DFT results

crystal; symmetry; system; method; result
SrMn2F6; P-31m; (10-11) surface, 3.5 Å film; PBEsol+DMFT; "max. long-lived d moment (PM state) 4.912 Bohr magnetons; largest instantaneous d-electron local moment 4.921 Bohr magnetons"
SrPd2InSn (100) surface; P4/nmm; slab thickness = 9.3 Å; DFT (PBEsol); E_surf 0.9 J/m^2